Calculated properties

1. SiH2Cl on the N(CH3)2-modified NbSi2(10-12) slab (silicon termination, initial N(CH3)2 surface density 3.9 per nm²), slab area 1.53 × 10⁻¹⁴ cm² per cell: rev-vdW-DF2 (remark: this method missed its lab check on clean surfaces) ΔE_form with SiH4, HCl and H2 gases as the energy reference -1.50 eV, change in adsorption energy relative to the clean surface (positive = weaker binding) 0.28 eV
2. decomposition of SiH2Cl2* to SiHCl2* + H* over Ni/Si-terminated NiSi(111) in the presence of coadsorbed CO (8.6 nm⁻²), slab area 1.16 × 10⁻¹⁴ cm² per cell: harmonic transition-state theory on RPBE//rev-vdW-DF2 (remark: the layer rearranges into a higher form than its reference, and a lower one may exist; the surface itself rearranges; the barrier may be too high, as the path starts above the reactants' lowest state) log10 of the reverse rate coefficient in s⁻¹ per surface site at 300 °C, for unit coverages of the reacting species -1.2
3. reaction Ti(CH2)(CH3)Cp2* → Ti(CH3)Cp2* + CH2* on Si/Ti-terminated C54-TiSi2(131) (axes a < b < c): rev-vdW-DF2 (remark: a lower path, on which other bonds change too, may exist) dTS(Ti-C), breaking bond 2.96 angstrom, rigid-slab imaginary frequency at the first-order saddle point, given as a positive number 128 1/cm, Q_ads^TS (Bader, net) -2.27 e, ΔE_ZPE‡ for the forward reaction 0.04 eV
4. bare GaAs(110), surface As atom (bonded to 3 Ga, and to Hf of the adsorbate; 0.1 Å below the adsorbate-free surface's top heavy atom) beside intact adsorbed Hf(NMe2)4, coverage 0.74 per nm²: r²SCAN ΔSCF on r²SCAN+rVV10 geometries (remark: its lab check passed, but had no case like this) binding energy offset of the arsenic 3d5/2 photoemission peak from the substrate's own peak -0.36 eV, initial-state term of ΔEB(As 3d5/2) relative to the substrate line -0.53 eV, As 3d5/2 XPS shift due to final-state effects, measured from the substrate's own peak 0.17 eV
5. silicon (111) surface, initially bare with a (2×2) adatom and rest-atom structure, with 19.5 × 10¹⁴ F atoms/cm² adsorbed, periodic surface cell, 1.53 nm² in area: rev-vdW-DF2//r²SCAN+rVV10 (remark: a rebuilt layer, which a real surface needn't reach; r2SCAN+rVV10 missed its lab check on level shifts) change in vacuum level on surface modification, aligned to the potential in the slab interior 1.26 eV
6. unpassivated Co(0001) surface, reaction SiH2Cl* → SiH2* + Cl* (further dissociation; following SiH2Cl2 → SiH2Cl* + Cl*; the grafted Si is bonded to three Co of the surface), slab model with a 0.84 nm² lateral cell: r²SCAN+rVV10 (remark: not checked against measurements) activation energy 0.15 eV, backward reaction barrier 0.46 eV
7. Si2CN4 [Aea2], vanadium atom occupying a C lattice site: DFT-HSE06 (remark: a charge may not be stable; the carriers may be the host's own; this method missed its lab check) lowest thermodynamically stable charge state -4 e
8. diamond-cubic Ge, defect pair of B at a substitutional site and P at a substitutional site, at the measured lattice, charge 0, C3v symmetry, local vibrational mode: the 3rd highest of 4, 2-fold degenerate: RPBE harmonic frequency calculated in the 64-atom host supercell with one k-point 331 1/cm
9. cubic Y2O3 [Ia-3], defect pair of a Ge atom occupying an Y lattice site and a vacancy on the O sublattice, charge 0, spin 1/2, on the Y site with 6 O at a mean 2.28 Å, about C1 symmetry, nucleus: O with 1 Ge at 1.92 Å and 3 Y at 2.31 to 2.44 Å, 1.92 Å from the atom with the most spin: DD-PBE0 on HSE06 geometries (remark: this charge is never the stable one) ¹⁷O isotropic hyperfine coupling constant -15.2 MHz, axial component of the ¹⁷O hyperfine tensor, (A∥ − A_iso)/2 -7.78 MHz, quadrupolar coupling constant χ of oxygen-17 -3.17 MHz, ∫(ρ↑ − ρ↓) dV over the atom's Voronoi cell 0.043 electrons
10. bimolecular oxidative-addition reaction between RhCl(CO)2(g) and HF(g) producing RhHClF(CO)2(g): ωB97X-D3(BJ) Δ‡S at 298 K and 1 bar (singlet PES, referenced to separated reactants) -139.7 J/(mol K), zero-point energy correction to the activation enthalpy from separated reactants (singlet pathway) -2.8 kJ mol⁻¹
11. Si-rich a-SiN:H with 13 at.% H (Si52N56H16 model), reaction Si-Si + H2 → Si-H + H-Si of one molecule with one Si-Si bond, at one 2.37 Å bond picked as typical, with the attacked Si bonded to 2 N and 2 Si, and the leaving Si to 1 H, 2 N and 1 Si at angles of 100°, 114° and 119° to the bond, in the product: r²SCAN+rVV10 (remark: the glass is a bond-switching model) Bader charge on the attacked Si atom 2.00 e, Bader charge of the leaving silicon 2.87 e, net atomic charge of the molecule's attacking H from Bader analysis -0.69 e, net Bader charge on the transferring H -0.68 e
12. near-interfacial oxygen vacancy in the HfO2/GaAs(110) system, interface 1 (HfO2 on the upper (110) face of GaAs), 0.0 Å into GaAs, bonded to 1 Ga + 1 Hf: DFT-r2SCAN (remark: one site in one model; one charge is only metastable; the same calculation in HSE06 missed its lab check) defect transition level (+2/+1) above EV of GaAs -0.22 eV, defect transition level (+2/0) above EV of GaAs -0.27 eV, defect transition level (+1/0) above EV of GaAs -0.31 eV, defect transition level (0/-1) above EV of GaAs 0.95 eV, defect transition level (0/-2) above EV of GaAs 0.98 eV, defect transition level (-1/-2) above EV of GaAs 1.01 eV
13. ZrN [Fm-3m], Cl on N's site at the coherent twin boundary through the cations on (111): PBEsol on r²SCAN geometries (remark: not checked against measurements; the reference site may not be converged) E_seg at the site nearest the fault plane, negative for binding -0.153 eV
14. zinc blende BAs, Si interstitial, defect conc. 1E20/cm³, charge 0: r²SCAN + T-matrix and Boltzmann transport (remark: this method missed its lab check; its structure depends on the supercell's size) mean defect-induced phonon scattering rate at 1.5 THz 10 ns⁻¹, mean defect-induced phonon scattering rate at 2 THz 100 ns⁻¹, mean defect-induced phonon scattering rate at 3 THz 100 ns⁻¹, mean defect-induced phonon scattering rate at 4 THz 120 ns⁻¹, mean defect-induced phonon scattering rate at 6 THz 83 ns⁻¹, mean defect-induced phonon scattering rate at 8 THz 72 ns⁻¹
15. amorphous Ga-Zn oxide (Ga:Zn = 1:5), O atom (neighbours Ga at 1.90 Å (which has 4 O), Zn at 1.96 Å (4 O), Zn at 1.98 Å (4 O), Zn at 2.36 Å (5 O)), defect-free, quenched sample 4, 1 eV broadening, energy scale calibrated to ZnO's measured peak: r²SCAN with half a core hole (remark: such values missed their lab check; a learned potential made the glass) leading-edge position of the O K-edge XAS at σ_abs = 0.25 Mb 532.31 eV, centroid energy of the O K-edge absorption spectrum between 528 and 548 eV 538.73 eV, photon energy of the 1st of 2 absorption maxima at the oxygen K edge 537.2 eV, photon energy of O K-edge absorption peak 2 of 2 542.3 eV
16. W(110) (clean surface), Al atom (in C4H10AlO; bonded to O and C, and to 2 W of the surface) of the adsorbed product of the step AlMe2(OiPr) → AlMe(OiPr)* + Me*, surface coverage 0.88 nm⁻²: r²SCAN on r²SCAN+rVV10 geometries (remark: the product may have lower forms) ground-state Bader charge of Al 1.78 e, Bader atomic charge q(Al) in the core-hole final state, hole charge counted 0.96 e, change in adsorbate Bader electron population from the ground state to the core-hole state (overestimates electron transfer) 1.65